Computed values

formula  method  shortest Ba-F distance (centre to ligand) [Å]  longest Ba-F distance (centre to ligand) [Å]  intrinsic atomic orbital charge on the central Ba [e]  Bader charge on the central Ba [e]  distance between the two central atoms [Å]
gaseous [BaF2]2  PBE0-D3(BJ)  2.250  2.609  1.91  1.71  3.537